Crystal; Case; Theory; Remark; Electric quadrupole interaction constant C_Q(⁶⁷Zn) [MHz]; Electric field gradient asymmetry parameter
InGaZnO4 in the amorphous phase; "Zn atom (with a share of the trapped electrons; neighbours O at 1.96, 2.01 and 2.12 Å; nearest metal Ga at 2.35 Å; 2.63 Å from the defect) at interstitial H (charge -1; as a hydroxyl; nearest metals Zn at 2.3 Å, Zn at 2.5 Å, Ga at 2.6 Å, Zn at 2.6 Å and Ga at 2.7 Å)"; r2SCAN; "such values missed their lab check; a learned potential made the glass; metals trap two of the electrons, and in HSE06 such forms are almost never as stable as charge +1"; -24.3; 0.77
amorphous indium-zinc oxide (1:3 In:Zn); "Zn atom (neighbours O at 1.93, 1.95, 1.97 and 2.16 Å; nearest metal Zn at 2.98 Å; 2.23 Å from the defect) at interstitial H (charge +1; as a hydroxyl; nearest metals Zn at 2.2 Å, Zn at 2.3 Å, In at 2.7 Å, In at 2.8 Å and Zn at 2.9 Å)"; r2SCAN; "such values missed their lab check; a learned potential made the glass"; 24.1; 0.54
amorphous indium-zinc oxide (1:5 In:Zn); "Zn atom (neighbours O at 1.93, 1.94, 2.00 and 2.05 Å; nearest metal Zn at 2.85 Å; 2.49 Å from the defect) at interstitial H (charge +1; as a hydroxyl; nearest metals Zn at 2.5 Å, Zn at 2.5 Å, Zn at 2.6 Å, Zn at 2.7 Å and Zn at 2.8 Å)"; LAK on r2SCAN geometries; "such values missed their lab check; a learned potential made the glass; includes a lasting rearrangement of the glass; the sign means little, as η is near 1"; 14.7; 0.92
amorphous In-Zn oxide (In:Zn = 1:1); "Zn atom (neighbours O at 1.94, 1.94, 2.03, 2.25 and 2.27 Å; nearest metal Zn at 2.94 Å; 2.42 Å from the defect) at interstitial H (charge +1; as a hydroxyl; nearest metals Zn at 2.4 Å, In at 2.5 Å, Zn at 2.6 Å, In at 2.6 Å and In at 2.7 Å)"; HSE06 on r2SCAN geometries; "such values missed their lab check; a learned potential made the glass"; -23.5; 0.77